Task: estimate the HSE06 result for Li₃VS₃Se (#160).
Answer: mass density 1.896 g/cm3, average nearest-neighbour interatomic distance 2.267 Å, lattice parameter a 8.604 Å, cell length c 10.12 Å and average distance from Li to its 6 nearest neighbors 2.661 Å